DFT results

Al2AsSb (space group Aem2) / BEEF-vdW (remark: doubtful: it includes the strain energy of another functional's geometry) / ΔE_f: -0.29 eV per atom
Zn₄Si₃GeO₁₂ (space group P-1), P = 10 GPa / TASK / computed band-gap energy: 5.55 eV